Calculated properties

At the r2SCAN level, Si migration by the interstitial mechanism in ZrO2 (monoclinic, charge +4) (remark: this method missed its lab check) shows a ΔEm for migration in the (1 0 0) plane of 2.27 eV.

At the HSE06 level, migration of the Cl_O–Va_O pair in tetragonal SrTiO3 (q = +3) (remark: The guest and the vacancy have formal charges of one sign, so they may repel, and be kept together only by the definition) shows an Em (3D) of 0.55 eV and a max. ETS over solute jumps of 0.57 eV.

According to r2SCAN, Mn migration by the interstitial mechanism in SiC (3C, charge +2, unpaired electrons: 5) (remark: this method missed its lab check) has an Em (3D) of 2.60 eV.

At the RPA+ on HSE06's orbitals level, interstitial Ag (Ag_i) diffusion in Se1 Zn1 (q = +1) (remark: this method missed its lab check) shows an Em (3D) of 0.32 eV.

At the HSE06 level, interstitial Ru (Ru_i) diffusion in polar orthorhombic HfO2 (q = +1, unpaired electrons: 1) shows a barrier to migration in the [0 0 1] direction of 2.54 eV.

At the r2SCAN level, interstitial Ga (Ga_i) diffusion in Al1 As1 (q = +1) shows an Em (3D) of 1.38 eV.

According to RPA+ on r2SCAN's orbitals, interstitial Ti (Ti_i) diffusion in bulk 2H-MoS2 (q = +2, unpaired electrons: 2) (remark: r2SCAN's barrier changed by -0.16 eV from the smaller supercell to the larger, so it may not be converged in the cell's size; this method missed its lab check) has a ΔEm for migration in the (0 0 1) plane of 1.19 eV.

According to r2SCAN on a learned potential's paths, vacancy-mediated Mn self-diffusion in Cu2Sb-type MnAlGe (path: the easiest) has a migration barrier of 1.78 eV.

According to r2SCAN, P migration by the interstitial mechanism in In2O3 (bixbyite, charge +5) (remark: r2SCAN's barrier changed by -0.57 eV from the smaller supercell to the larger, so it may not be converged in the cell's size; this method missed its lab check) has an Em (3D) of 1.99 eV.

According to r2SCAN, interstitial Br (Br_i) diffusion in zircon-type ZrSiO4 (q = +1) has a barrier to migration in the [0 0 1] direction of 0.37 eV and an Em (3D, upper bound) of 1.07 eV.

At the HSE06 on a learned potential's paths level, interstitial O (O_i) diffusion in Mn2 O7 Y2 [Fd-3m] (path: the easiest) shows a migration barrier of 1.24 eV.

According to r2SCAN, interstitial H (H_i) diffusion in cuprite Cu2O (q = +1) has an Em (3D) of 0.25 eV.